Computed values

1. KCl (potassium chloride), neutral vacant chlorine site (VCl), net charge 0, unpaired electrons: 1: DFT-HSE06 (remark: this method missed its lab check) formation energy with respect to 1/2 Cl2 in the gas phase 4.67 eV
2. rhombohedral Cu3VTe3Se (R3m), (11-20)-oriented surface, outermost layer a half-occupied layer of Cu2Te2, subsurface CuVTeSe, from the bulk band edges: DFT-HSE06 CBM depth below vacuum 3.5 eV
3. MgAs2 (I4122), self-trapped hole: DFT-r2SCAN (remark: no self-trapped carrier was found) self-trapping energy EST 0.00 eV
4. monoclinic Bi2TeO6 (P21/c), bismuth-site tin (SnBi): DFT-HSE06 (remark: further charges may be stable) (+/-) defect level above the top of the valence band 2.48 eV, (+/-) defect level below the bottom of the conduction band 2.43 eV
5. orthorhombic LaNiGa2 intermetallic (Cmmm), neutral vacant lanthanum site (VLa), La-rich conditions: DFT-r2SCAN energy of formation with atoms fixed at their unrelaxed positions 4.36 eV, change in total magnetization 0.0 μ_B
6. monoclinic SnGeS3 (P21/c), tin-site praseodymium (PrSn), defect formation energy minimized over growth conditions: r2SCAN+rVV10 with HSE06 band edges formation energy (EF = Eg/2) 0.87 eV
7. triclinic C12H12CdI2N6 (P-1), (001)-oriented surface, outermost layer H, subsurface CN, from the bulk band edges: r2SCAN+rVV10 CBM depth below vacuum 3.8 eV
8. orthorhombic Gd2Si2O7 (gadolinium pyrosilicate) (Pnma), (100)-oriented surface, outermost layer Si, subsurface 2 O: DFT-r2SCAN m_loc of the uppermost Gd sites 6.85 μ_B
9. triclinic Sr2Cr3O8 (strontium chromium oxide) (P-1), (011)-oriented surface, outermost layer O, subsurface O and SrCr: r2SCAN+U calculated electronic band gap of the surface 0.16 eV
10. B-gadolinia, (010)-oriented surface, outermost layer Gd2O3, subsurface Gd2O3: DFT-r2SCAN surface energy σ 1.5 J m-2
11. orthorhombic TaCoP (tantalum cobalt phosphide) (Pnma), (100)-oriented surface, outermost layer Co, subsurface P and, on the other side, outermost layer Ta, subsurface Ta: DFT-r2SCAN average surface formation energy 2.51 J m-2, mean direction-averaged surface stress (tensile positive) 2.9 N/m
12. Sr7Zr(BO3)6 (R-3), interstitial O: DFT-HSE06 (remark: further charges may be stable) (0/-) defect level above the top of the valence band 2.37 eV, (0/-) defect level below the bottom of the conduction band 3.50 eV, (-/2-) defect level above the top of the valence band 2.52 eV, (-/2-) defect level below the bottom of the conduction band 3.35 eV
13. orthorhombic MgPd5 intermetallic (Cmmm), (010)-oriented surface, outermost layer 2 Pd, subsurface MgPd: DFT-r2SCAN mean in-plane tensile surface stress 1.9 N/m
14. ZnTe (zinc telluride), native tellurium interstitial (Te_i), defect formation energy minimized over growth conditions: r2SCAN+rVV10 with HSE06 band edges formation energy (EF = Eg/2) 2.76 eV
15. Na2LiGaAs2 (Cmce), (010) surface, ending in Na over As: DFT-r2SCAN surface energy σ 0.3 J m-2
16. Rb3Mn2Cl7 (I4/mmm), (101) surface, ending in half a plane of Rb over Cl, Rb and Cl, from the bulk band edges: DFT-HSE06 CBM depth below vacuum 1.1 eV